{"compound": "baddeleyite-type hafnium oxide", "system": "oxygen-site vacancy", "method": "PBE0", "(+/2+) thermodynamic transition level above the valence band edge [eV]": 4.01, "(0/+) thermodynamic transition level above the valence band edge [eV]": 4.40, "(-/0) thermodynamic transition level above the valence band edge [eV]": 5.72, "(2-/-) thermodynamic transition level above the valence band edge [eV]": 6.05}
{"compound": "Al5C3N", "space_group": "P63/mmc", "system": "Si on Al's site, site 4e at 0 0 0.15", "method": "r2SCAN with HSE06 band edges", "(0/+) thermodynamic transition level above the valence band edge [eV]": 2.30, "(0/+) thermodynamic transition level below the conduction band edge [eV]": 0.02}
{"compound": "SrMoN₃", "space_group": "P1, no. 1", "system": "oxygen at the nitrogen position, 1a (0.06, 0.11, 0.42)", "method": "HSE06", "remark": "further charges may be stable", "(0/+) thermodynamic transition level above the valence band edge [eV]": 0.86, "(0/+) thermodynamic transition level below the conduction band edge [eV]": 0.56}
{"compound": "Mg2GeSiN4", "space_group": "Pmn21", "system": "Si vacancy", "method": "r2SCAN with HSE06 band edges", "remark": "further charges may be stable", "(0/+) thermodynamic transition level above the valence band edge [eV]": 1.84, "(0/+) thermodynamic transition level below the conduction band edge [eV]": 2.13, "(-/0) thermodynamic transition level above the valence band edge [eV]": 2.31, "(-/0) thermodynamic transition level below the conduction band edge [eV]": 1.66, "(3-/-) thermodynamic transition level above the valence band edge [eV]": 2.99, "(3-/-) thermodynamic transition level below the conduction band edge [eV]": 0.98}
{"compound": "ordered AlSb₀.₇₅As₀.₂₅", "space_group": "P4̄3m, no. 215", "system": "carbon at the antimony position", "method": "HSE06", "(-/0) thermodynamic transition level above the valence band edge [eV]": 0.06, "(-/0) thermodynamic transition level below the conduction band edge [eV]": 1.38}
{"compound": "ordered Hf₀.₅Zr₀.₅O₂", "space_group": "Pc, no. 7", "system": "defect pair of hydrogen in an interstitial position and tantalum at the hafnium position, ordered alloy", "method": "PBE0", "(0/2+) thermodynamic transition level above the valence band edge [eV]": 4.16, "(-/0) thermodynamic transition level above the valence band edge [eV]": 5.15, "(2-/-) thermodynamic transition level above the valence band edge [eV]": 5.31}
{"compound": "RbOH·H₂O", "space_group": "Cmc2₁, no. 36", "system": "chlorine at the oxygen position, 4a (0, 0.16, 0.49)", "method": "r2SCAN with HSE06 band edges", "(-/+) thermodynamic transition level above the valence band edge [eV]": 4.04, "(-/+) thermodynamic transition level below the conduction band edge [eV]": 2.10}
{"compound": "La₂O₂(O₂)", "space_group": "C2/m, no. 12", "system": "oxygen-site vacancy, Wyck. 4i, x/a = 0.15, y/b = 0, z/c = 0.86", "method": "r2SCAN with HSE06 band edges", "remark": "further charges may be stable", "(-/0) thermodynamic transition level above the valence band edge [eV]": 2.19, "(-/0) thermodynamic transition level below the conduction band edge [eV]": 3.08, "(2-/-) thermodynamic transition level above the valence band edge [eV]": 2.24, "(2-/-) thermodynamic transition level below the conduction band edge [eV]": 3.04}
{"compound": "α-lithium orthoborate", "system": "boron-site vacancy", "method": "HSE06", "remark": "further charges may be stable", "(+/2+) thermodynamic transition level above the valence band edge [eV]": 0.29, "(+/2+) thermodynamic transition level below the conduction band edge [eV]": 6.98, "(0/+) thermodynamic transition level above the valence band edge [eV]": 2.42, "(0/+) thermodynamic transition level below the conduction band edge [eV]": 4.85, "(-/0) thermodynamic transition level above the valence band edge [eV]": 2.57, "(-/0) thermodynamic transition level below the conduction band edge [eV]": 4.70}
{"compound": "Lu3AlO6", "space_group": "Cmc21", "system": "O vacancy, site 8b at 0.16 0.02 0.27", "method": "DD-RSH-CAM", "remark": "further charges may be stable", "(+/2+) thermodynamic transition level above the valence band edge [eV]": 4.35, "(+/2+) thermodynamic transition level below the conduction band edge [eV]": 2.90, "(0/+) thermodynamic transition level above the valence band edge [eV]": 5.26, "(0/+) thermodynamic transition level below the conduction band edge [eV]": 1.99}
{"compound": "ordered Ge₀.₃₁₂₅Si₀.₆₈₇₅", "space_group": "Cm, no. 8", "system": "hydrogen in an interstitial position", "method": "r2SCAN with HSE06 band edges", "(-/+) thermodynamic transition level above the valence band edge [eV]": 0.61, "(-/+) thermodynamic transition level below the conduction band edge [eV]": 0.44}
{"compound": "magnesium oxide (MgO)", "space_group": "Fm3̄m, no. 225", "system": "defect pair of nitrogen at the oxygen position and boron at the magnesium position", "method": "PBE0", "(2-/0) thermodynamic transition level above the valence band edge [eV]": 6.62}
{"compound": "Pb₂SmAl₃O₈", "space_group": "Pn3̄m, no. 224", "system": "zirconium at the samarium position", "method": "DD-RSH-CAM", "remark": "further charges may be stable; The perfect crystal gains by a distortion that a defect or a carrier set off in another calculation, so it is probably unstable at 0 K, and these numbers are for the undistorted form; 4f levels left out", "(0/+) thermodynamic transition level above the valence band edge [eV]": 4.70, "(0/+) thermodynamic transition level below the conduction band edge [eV]": 0.55, "(-/0) thermodynamic transition level above the valence band edge [eV]": 4.80, "(-/0) thermodynamic transition level below the conduction band edge [eV]": 0.46}
{"compound": "sphalerite-type cadmium telluride", "system": "fluorine at the tellurium position", "method": "HSE06", "(-/+) thermodynamic transition level above the valence band edge [eV]": 1.46, "(-/+) thermodynamic transition level below the conduction band edge [eV]": 0.05}
{"compound": "monoclinic zirconia", "space_group": "P2₁/c, no. 14", "system": "defect pair of hydrogen in an interstitial position and strontium at the zirconium position", "method": "HSE06", "(3-/-) thermodynamic transition level above the valence band edge [eV]": 4.37, "(3-/-) thermodynamic transition level below the conduction band edge [eV]": 0.83}
{"compound": "CeHf₃O₈", "space_group": "P1̄, no. 2", "system": "hafnium-site vacancy, Wyck. 2i, x/a = 0.23, y/b = 0.71, z/c = 0.99", "method": "HSE06", "remark": "further charges may be stable", "(+/2+) thermodynamic transition level above the valence band edge [eV]": 0.83, "(+/2+) thermodynamic transition level below the conduction band edge [eV]": 3.09, "(0/+) thermodynamic transition level above the valence band edge [eV]": 1.30, "(0/+) thermodynamic transition level below the conduction band edge [eV]": 2.62, "(-/0) thermodynamic transition level above the valence band edge [eV]": 1.77, "(-/0) thermodynamic transition level below the conduction band edge [eV]": 2.15}
{"compound": "alpha-alumina", "space_group": "R3̄c, no. 167", "system": "defect pair of an oxygen-site vacancy and nitrogen at the oxygen position", "method": "r²SCAN", "(3+/4+) thermodynamic transition level above the valence band edge [eV]": -0.16, "(2+/3+) thermodynamic transition level above the valence band edge [eV]": -0.01, "(+/2+) thermodynamic transition level above the valence band edge [eV]": 1.17, "(0/+) thermodynamic transition level above the valence band edge [eV]": 3.23, "(-/0) thermodynamic transition level above the valence band edge [eV]": 3.93}
{"compound": "lanthanum tantalate (LaTaO₄)", "space_group": "Cmc2₁, no. 36", "system": "lanthanum-site vacancy", "method": "r2SCAN with HSE06 band edges", "remark": "further charges may be stable; The perfect crystal gains by a distortion that a defect or a carrier set off in the larger supercell, so it is probably unstable at 0 K, and these numbers are for the undistorted form", "(2+/3+) thermodynamic transition level above the valence band edge [eV]": 0.45, "(2+/3+) thermodynamic transition level below the conduction band edge [eV]": 4.46, "(2-/2+) thermodynamic transition level above the valence band edge [eV]": 1.45, "(2-/2+) thermodynamic transition level below the conduction band edge [eV]": 3.46, "(3-/2-) thermodynamic transition level above the valence band edge [eV]": 1.49, "(3-/2-) thermodynamic transition level below the conduction band edge [eV]": 3.43}
{"compound": "Rb₂ZnH₄", "space_group": "Pnma, no. 62", "system": "copper at the zinc position", "method": "DD-RSH-CAM", "(0/+) thermodynamic transition level above the valence band edge [eV]": 3.05, "(0/+) thermodynamic transition level below the conduction band edge [eV]": 3.83, "(-/0) thermodynamic transition level above the valence band edge [eV]": 4.32, "(-/0) thermodynamic transition level below the conduction band edge [eV]": 2.55}
{"compound": "4H-SnS2", "space_group": "P63mc", "system": "S on Sn's site", "method": "DD-RSH-CAM", "remark": "further charges may be stable", "(0/+) thermodynamic transition level above the valence band edge [eV]": 0.45, "(0/+) thermodynamic transition level below the conduction band edge [eV]": 2.08}
{"compound": "Mg4Sb2O9", "space_group": "P-3c1", "system": "Fe on Mg's site, site 4d at 1/3 2/3 0.31", "method": "HSE06", "(+/2+) thermodynamic transition level above the valence band edge [eV]": 0.02, "(+/2+) thermodynamic transition level below the conduction band edge [eV]": 4.81, "(0/+) thermodynamic transition level above the valence band edge [eV]": 3.02, "(0/+) thermodynamic transition level below the conduction band edge [eV]": 1.81}
{"compound": "InAl2As3", "space_group": "Cc", "system": "Al vacancy, site 4a at 0.0 0.25 0.5", "method": "r2SCAN+rVV10 with HSE06 band edges", "remark": "further charges may be stable", "(3-/+) thermodynamic transition level above the valence band edge [eV]": 1.00, "(3-/+) thermodynamic transition level below the conduction band edge [eV]": 1.04}
{"compound": "wurtzite GaP", "space_group": "P63mc", "system": "S on P's site", "method": "r2SCAN with HSE06 band edges", "remark": "further charges may be stable", "(-/+) thermodynamic transition level above the valence band edge [eV]": 2.11, "(-/+) thermodynamic transition level below the conduction band edge [eV]": 0.05}
{"compound": "chalcopyrite BeSnAs₂", "space_group": "I4̄2d, no. 122", "system": "aluminum at the beryllium position", "method": "HSE06", "(0/+) thermodynamic transition level above the valence band edge [eV]": 1.31, "(0/+) thermodynamic transition level below the conduction band edge [eV]": 0.03}
{"compound": "ordered Ga₁.₅Al₀.₅O₃", "space_group": "R3̄, no. 148", "system": "magnesium at the aluminum position", "method": "HSE06", "remark": "further charges may be stable", "(-/+) thermodynamic transition level above the valence band edge [eV]": 0.76, "(-/+) thermodynamic transition level below the conduction band edge [eV]": 4.53}
{"compound": "YSc₃O₆", "space_group": "P2₁/m, no. 11", "system": "nitrogen at the oxygen position, atomic position 2e: 0.92, 0.25, 0.59", "method": "HSE06", "remark": "further charges may be stable", "(2+/3+) thermodynamic transition level above the valence band edge [eV]": 0.26, "(2+/3+) thermodynamic transition level below the conduction band edge [eV]": 4.01, "(+/2+) thermodynamic transition level above the valence band edge [eV]": 1.00, "(+/2+) thermodynamic transition level below the conduction band edge [eV]": 3.27, "(-/+) thermodynamic transition level above the valence band edge [eV]": 1.87, "(-/+) thermodynamic transition level below the conduction band edge [eV]": 2.40}
{"compound": "Na₈GeAs₄", "space_group": "Fd3̄m, no. 227", "system": "magnesium at the sodium position, Wyckoff 16c, x = 0, y = 0, z = 0", "method": "HSE06", "(0/+) thermodynamic transition level above the valence band edge [eV]": 0.68, "(0/+) thermodynamic transition level below the conduction band edge [eV]": 0.02}
{"compound": "ordered Ba₀.₅Sr₀.₅CuSeF", "space_group": "P4mm, no. 99", "system": "fluorine-site vacancy", "method": "HSE06", "(0/+) thermodynamic transition level above the valence band edge [eV]": 1.67, "(0/+) thermodynamic transition level below the conduction band edge [eV]": 0.86}
{"compound": "ordered Mg₀.₅Zn₀.₅Te", "space_group": "P4̄m2, no. 115", "system": "magnesium-site vacancy", "method": "HSE06", "(0/2+) thermodynamic transition level above the valence band edge [eV]": 0.40, "(0/2+) thermodynamic transition level below the conduction band edge [eV]": 2.15, "(-/0) thermodynamic transition level above the valence band edge [eV]": 0.77, "(-/0) thermodynamic transition level below the conduction band edge [eV]": 1.78, "(2-/-) thermodynamic transition level above the valence band edge [eV]": 0.95, "(2-/-) thermodynamic transition level below the conduction band edge [eV]": 1.60}
{"compound": "AgInGeTe₄", "space_group": "I4̄, no. 82", "system": "magnesium at the indium position", "method": "HSE06", "(-/0) thermodynamic transition level above the valence band edge [eV]": 0.03, "(-/0) thermodynamic transition level below the conduction band edge [eV]": 1.32}
{"compound": "MgTi2O2(PO4)2", "space_group": "P21/c", "system": "Li on Mg's site", "method": "HSE06", "remark": "further charges may be stable", "(-/0) thermodynamic transition level above the valence band edge [eV]": 1.08, "(-/0) thermodynamic transition level below the conduction band edge [eV]": 3.99}
{"compound": "Ti₂SnO₆", "space_group": "P3̄1m, no. 162", "system": "hydrogen in an interstitial position", "method": "r2SCAN with HSE06 band edges", "(0/+) thermodynamic transition level above the valence band edge [eV]": 3.47, "(0/+) thermodynamic transition level below the conduction band edge [eV]": 0.01}